r2SCAN ΔSCF on r2SCAN+rVV10 geometries predicts that a C atom (in C9H10O3Ru; bonded to O and Ru, and to 3 Ru of the surface) of reacted tricarbonyl(2,3-dimethylbutadiene)ruthenium (split into C8H10O2Ru (on Ru) and CO (on Ru)) on pristine ruthenium (0001) substrate (adsorbate coverage of 0.99 per nm²) (remark: its lab check passed, but had no case like this; other products may be lower) has a C 1s binding energy (referenced to the Fermi level, calibrated to one measured line) of 285.12 eV.
RPBE ΔSCF on r2SCAN+rVV10 geometries predicts that a C atom (bonded to 2 H, C and Si) of gaseous trichloro(propyl)silane (Si(nPr)Cl3) (single molecule in vacuum) has a C 1s binding energy (referenced to the vacuum level, calibrated to one measured line) of 290.56 eV and a C 1s core-level shift with respect to C bound to 4 H atoms in gaseous CH₄ of -0.28 eV.